DFT results

crystal, symmetry, case, functional, remark, result
SiC, P-6m2, -, PET-OMat-S (machine-learned potential), -, energy difference ΔE with respect to the R3m phase 1318 meV per atom
ordered Ge1.5Si1.5N4, "Pm, no. 6", +4.5% shear strain between [100] and [010], LDA, -, harmonic average of the effective mass of holes over crystal directions 1.211 m₀
chalcopyrite LiInTe2, -, "+4.5% biaxial strain in the (001) plane, other dimensions held", PBE, -, E(ε) − E(0) 18.12 meV per atom; mean in-plane stress σ∥ (positive = tensile) 1.832 GPa
Ba2SrIrO6, "Fm-3m, no. 225", -, PW91, -, net magnetization 0.29 μ_B/atom
Pb2ZrNbO6, "P4mm, no. 99", -, PBE, doubtful: it includes the strain energy of another functional's geometry, energy difference ΔE with respect to the P4/mmm phase -10.80 meV per atom
Si2N2O, "Cmc21, no. 36", +1.2% uniaxial strain along [010], PET-OMat-S (machine-learned potential), -, E(ε) − E(0) 1.270 meV per atom; tension-positive uniaxial stress 2.678 GPa
Sc2Ge2Se5, P-3m1, -, B3LYP, -, calculated band gap Eg 1.79 eV
Li2Ag3, "I4/mmm, no. 139", -, MACE-MPA-0 (machine-learned potential), without LO-TO splitting, highest optical phonon frequency at Γ 312 cm-1
Cs2BiSbO4, "C2, no. 5", C2 order with 33% unlike pairs, PBE+D3, -, cell volume per atom 25.3 Å3/atom
W2MoSi6, "C222, no. 21", +1.5% biaxial strain in the (100) plane, PET-OMAD-S (machine-learned potential), without LO-TO splitting, highest optical phonon frequency at Γ 394 cm-1
ordered Ga1.5Al0.5O3, "Cm, no. 8", -2% uniaxial strain along [010], PBEsol, -, unit-cell parameter a 12.27 Å; b 2.946 Å; unit-cell parameter c 5.773 Å; density ρ 5.444 g/cm3; average nearest-neighbor distance 1.855 Å; shortest center-to-vertex distance in the Al coordination polyhedron 1.876 Å
Bi2RuAlO6, "R-3, no. 148", -, r²SCAN, -, density ρ 9.131 g/cm3; average nearest-neighbor distance 2.025 Å; unit-cell parameter a 5.612 Å; unit-cell parameter c 12.84 Å; average of the 6 shortest interatomic distances from the Ru site 2.073 Å